Computed values

formula, space group, system, functional, average DOS within approximately ±0.4 eV of the Fermi level [states/eV per atom]
B2HfTa, P4/mmm, "Cl_B (next to 4 Hf and 2 Ta), on 1 of 16 sublattice sites", TPSS, 0.285